DFT results

molybdenum [Im-3m], Ru on one Mo site paired with F displaced from the center of a second, vacant Mo site, 3.75 Å pair in a 108-site cell, parent sites 4.46 Å apart, 2 host atoms common to both first shells, F–Mo coordination number 5; DFT-r2SCAN; relaxation volume change ΔV_rel on pairing 0.2 Å3; max. displacement of a matrix atom 0.09 Å; partial charge on ruthenium from Bader analysis -0.83 e; d_min(Ru-Mo) 2.74 Å; distance of the ruthenium atom from its nominal lattice position 0.01 Å; partial charge on fluorine from Bader analysis -0.79 e
Cu [Fm-3m], Mo-Mo pair (Mo on Cu's site), 108-site supercell, 4.41 Å apart, on lattice sites 4.37 Å apart, sharing 2 host neighbours; DFT-r2SCAN; relaxation volume change ΔV_rel on pairing -0.2 Å3; max. displacement of a matrix atom 0.05 Å; partial charge on molybdenum from Bader analysis 0.55 e; d_min(Mo-Cu) 2.56 Å; distance of the molybdenum atom from its nominal lattice position 0.02 Å
niobium [Im-3m], interstitial O paired with Ta substituting for Nb, 108-site supercell, pair separation 3.69 Å, 2 common host neighbors, O coordinated by 6 Nb; DFT-r2SCAN; relaxation volume change ΔV_rel on pairing -0.1 Å3; max. displacement of a matrix atom 0.40 Å; partial charge on tantalum from Bader analysis -0.12 e; d_min(Ta-Nb) 2.85 Å; distance of the tantalum atom from its nominal lattice position 0.04 Å; partial charge on oxygen from Bader analysis -1.38 e
nickel monosilicide [Pnma], N-O pair (both atoms off-center substitutionals on Ni sites), MnP structure type, 96-site cell, separated by 3.24 Å (3.34 Å between the unrelaxed lattice sites), 1 common host neighbour(s), N with 3 Si and 1 Ni neighbours, O with 3 Si neighbours; DFT-r2SCAN; relaxation volume change ΔV_rel on pairing 0.6 Å3; max. displacement of a matrix atom 0.53 Å; partial charge on nitrogen from Bader analysis -2.17 e; d_min(N-Si) 1.80 Å; distance of the nitrogen atom from its nominal lattice position 1.04 Å; partial charge on oxygen from Bader analysis -1.72 e